Calculated properties

When Tl₃Pd₂ (P-3m1, No. 164) is calculated with vdW-DF, the density of states within about 0.2 eV of the Fermi level is 0.355 states/eV per atom.
We ran vdW-DF-C09 on iridium and found that its density of states within about 0.2 eV of the Fermi level is 0.924 states/eV per atom and its mean Fermi velocity is 7.912 10⁵ m/s.
We ran vdW-DF-C09 on Ga₂ZrMg (P4/mmm, No. 123) and found that its density of states within about 0.2 eV of the Fermi level is 0.301 states/eV per atom and its mean Fermi velocity is 7.259 10⁵ m/s.
When hexagonal SnNi₃ (uniaxially strained by +2.4% along [1-100], zero transverse strain) is calculated with r²SCAN, the density of states within about 0.2 eV of the Fermi level is 0.603 states/eV per atom, the energy relative to the unstrained cell is 6.352 meV/atom and the uniaxial stress, positive in tension is 6.476 GPa.
We ran HSE12s on RhMn₂B₂ (Cmmm, No. 65) (shear strain of +3% between the [010] and [001] directions) and found that its density of states within about 0.2 eV of the Fermi level is 0.223 states/eV per atom, its spin polarisation near the Fermi level is 8.92 % and its largest spin moment on one atom is 4.136 μB.
We ran MS-B86bl on Co4PtNi (P6/mmm) and found that its density of states within about 0.2 eV of the Fermi level is 0.718 states/eV per atom, its spin polarisation near the Fermi level is -60.90 % and its largest spin moment on one atom is 1.999 μB.
When PdTiB (P-3m1, No. 164) is calculated with DFT-LDA, the density of states within about 0.2 eV of the Fermi level is 0.393 states/eV per atom.
When Sn₂AlCuO₆ (R3, No. 146) (pressure: 8 GPa) is calculated with GGA-PBEsol, the density of states within about 0.2 eV of the Fermi level is 0.658 states/eV per atom.
We ran AM05 on Sc₃CPb (Pm-3m, No. 221) and found that its density of states within about 0.2 eV of the Fermi level is 0.501 states/eV per atom.
When NiAs-type titanium arsenide is calculated with HSE12s, the density of states within about 0.2 eV of the Fermi level is 0.582 states/eV per atom and the mean Fermi velocity is 3.180 10⁵ m/s.
When Ga₂Zn₂TbSr (P-3m1, No. 164) is calculated with HSE, the density of states within about 0.2 eV of the Fermi level is 0.314 states/eV per atom, the spin polarisation near the Fermi level is -1.91 % and the largest spin moment on one atom is 6.088 μB.
When In₂Zr₂Sc₄ON (I4/mmm, No. 139) is calculated with HSE, the density of states within about 0.2 eV of the Fermi level is 0.565 states/eV per atom.
We ran DFT-LDA on B5P3NSb (R3m) and found that its density of states within about 0.2 eV of the Fermi level is 0.075 states/eV per atom.
We ran r2SCAN-L on Mo₂ZrSiC₄ (P3m1, No. 156) (under biaxial strain of -1% in the (10-10) plane) and found that its density of states within about 0.2 eV of the Fermi level is 0.341 states/eV per atom.
We ran HSEsol on AlIn₄NSb₄ (R3m, No. 160) and found that its density of states within about 0.2 eV of the Fermi level is 0.110 states/eV per atom.
When Al₃Ni₂V (P4/mmm, No. 123) is calculated with OFR2, the density of states within about 0.2 eV of the Fermi level is 0.445 states/eV per atom.